Simulation summary

With DFT (r2SCAN), we obtain for ordered W0.5Mo0.5Rh in Cmmm a formation energy from the elements of -0.2 eV atom⁻¹.

Calculations on CrPd2Ni3P3 in Amm2 with DFT (r2SCAN) yield a formation energy from the elements of -0.5 eV atom⁻¹.

Calculations on ordered Ta0.75Nb0.25W in P4/mmm with DFT (r2SCAN) yield a formation energy from the elements of -0.1 eV atom⁻¹.

With DFT (r2SCAN), we obtain for Sn2Pb3GeTe6 in P1 a formation energy from the elements of -0.3 eV atom⁻¹.